Calculated properties

Task: estimate the r2SCAN+rVV10 shifted to the HSE06 gap result for Br2ClSc2 (C2/m, monoclinic).
Answer: n(0) 2.62, electronic contribution to the dielectric constant 6.89, real refractive index (589 nm) 1.76, birefringence Δn at long wavelengths 0.104, refractive-index anisotropy at 589 nm 0.383 and E_onset (direct absorption, α = 1/μm) 1.27 eV